Hf2TaSSe5 [Cm, no. 8], freestanding sheet, 1 ML
functional: rVV10
enthalpy of formation: -1.04 eV atom⁻¹

ZnGa4Al5 [P2/m, no. 10]
functional: r2SCAN
enthalpy of formation: 0.08 eV atom⁻¹

Ti4Co3NiSi4 [Pm, no. 6]
functional: OFR2
remark: doubtful: it includes the strain energy of another functional's geometry
enthalpy of formation: -0.81 eV atom⁻¹

ScPt2Zn [I-4m2]
functional: SevenNet-0 (machine-learned potential)
enthalpy of formation: -0.96 eV atom⁻¹

ordered Zr0.5Ti0.5Ni2Te3 [Pm, no. 6]
functional: BEEF-vdW
enthalpy of formation: -0.49 eV atom⁻¹

PbBiO2F [P2_1/m, no. 11]
functional: HSE06
enthalpy of formation: -1.48 eV atom⁻¹

U2Pd2Sn [P4/mbm]
functional: PET-OMat-S (machine-learned potential)
enthalpy of formation: -0.27 eV atom⁻¹

Ti2Ni [Fd-3m, no. 227]
functional: N12
remark: doubtful: it includes the strain energy of another functional's geometry
enthalpy of formation: -0.24 eV atom⁻¹
measured: formation enthalpy -20 kcal/mol (298 K)